DFT results

Compound, System, Method, Remark, Result
a-InGaZnO4 model prepared by cooling at 270 K/ps, "Ga atom (neighbours O at 1.84, 1.85 and 1.87 Å; H at 1.65 Å; nearest metal Zn at 3.17 Å; 1.65 Å from the defect) at an O vacancy holding two H (charge +2; as one H on metal and a hydroxyl; the missing O was bonded to 1 In, 1 Ga and 2 Zn; nearest metals Ga at 1.8 Å, In at 2.1 Å, Zn at 2.4 Å, Zn at 2.5 Å and In at 3.5 Å)", HSE06 on r2SCAN geometries, "such values missed their lab check; a learned potential made the glass; the sign means little, as η is near 1", ⁷¹Ga NMR quadrupolar coupling parameter C_Q 10.7 MHz; asymmetry parameter η of the electric field gradient tensor 0.93
amorphous-phase Ga2O3, "Ga atom (bonded to 4 O; 3.82 Å from the defect) at an O vacancy (charge 0; the missing O was bonded to 4 Ga; nearest metals Ga at 1.4 Å, Ga at 2.0 Å, Ga at 2.1 Å, Ga at 2.2 Å and Ga at 3.4 Å)", HSE06 on r2SCAN geometries, such values missed their lab check; a learned potential made the glass, ⁷¹Ga NMR quadrupolar coupling parameter C_Q 24.0 MHz